DFT (r2SCAN) predicts that AlVO4-type AlPO₄ (No. 2) has a bulk modulus B of 144 GPa. In experiments on AlPO4 (berlinite, P3121), the bulk modulus is 29.3 GPa (298 K, adiabatic, constant electric field).
r2SCAN+U+rVV10 gives MoFeCl₆ (No. 162) a bulk modulus B of 16 GPa.
DFT (r2SCAN) gives Al₃Nb₃C (No. 227) a bulk modulus B of 188 GPa.
DFT (r2SCAN) gives RbAgNO₃F (No. 187) a bulk modulus B of 35 GPa.
DFT (r2SCAN) gives CdPo (Pnnm) a bulk modulus B of 19 GPa.
DFT (r2SCAN) gives ordered In₁.₅Ga₀.₅O₃ (No. 206) a bulk modulus B of 177 GPa.
r2SCAN+U gives Mn3In3F11 (P1) a bulk modulus B of 48 GPa.
r2SCAN+U gives AlCuO₃ (No. 70) a bulk modulus B of 161 GPa.
DFT (r2SCAN) gives orthorhombic SiS2 (Ibam) a bulk modulus B of 11 GPa.
r2SCAN+U gives Mg7VO8 (R-3m) a bulk modulus B of 169 GPa.
DFT (r2SCAN) gives Re₅B₇ (No. 194) a bulk modulus B of 345 GPa.
r2SCAN+rVV10 predicts that CdSb₄Te₄ (No. 164) has a bulk modulus B of 33 GPa.